Computed values

## Li3Ga2N3(11-20) surface (P3m1)
r2SCAN results
surface energy per unit area: 1.38 J/m2

## KNaTlGaF6(001) surface (P42/mmc)
r2SCAN results
surface energy per unit area: 0.46 J/m2

## vanadium diarsenide (C2/m)
r2SCAN results
volume: 16.0 Å3/atom

## LiBi3O8 (Immm)
r2SCAN+rVV10 results
net spin moment: 0.00 μ_B/atom

## Sc2Nb3Si4 (Cmcm)
r2SCAN results
bulk modulus B0: 150 GPa

## CuP15(001) surface (P-1)
r2SCAN results
ionization energy: 5.52 eV

## Lu2Pd(107) surface (I4/mmm)
r2SCAN+rVV10 results
work function Φ: 3.37 eV

## WC-type molybdenum monocarbide, copper dissolved at low concentration
r2SCAN results
Cu solution energy E_sol: 3.84 eV
Cu solution enthalpy at saturation: 3.84 eV
lattice volume change per dissolved copper atom: -0.9 Å^3
change in heat of solution ΔH_sol on going from the elemental reference to saturation: 0.00 eV

## BaCu2O4 (P4/mnc)
r2SCAN+U results
net spin moment: 0.00 μ_B/atom

## Hf2AlN MAX phase
r2SCAN results
E_f: -1.17 eV per atom

## RhPtSb2 (P-6m2)
OFR2 results
volume: 19.7 Å3/atom

## molybdenum diphosphide (Pm)
r2SCAN results
mean specific surface energy of the Wulff polyhedron: 0.77 J/m2
relative area of the most exposed facet family in the Wulff construction: 63 %
flatness of the crystal's equilibrium form: 3.65
crystal elongation from the Wulff construction: 1.07
Wadell sphericity of the Wulff polyhedron: 0.70
E_form (5 nm NP): -0.251 eV per atom

## BaSrBiInSeS4 (Cmc21)
HSE06 results
computed minimum direct band gap: 2.58 eV
computed Eg (with SOC): 2.09 eV

## Ni8Cu3In4Sn4 (Amm2)
r2SCAN results
volume: 15.8 Å3/atom

## L12 YAl3 (Pm-3m), (221) surface
r2SCAN results
surface energy per unit area: 1.14 J/m2

## Al2AsS(0001) surface (P-3m1)
r2SCAN results
ionization energy: 4.80 eV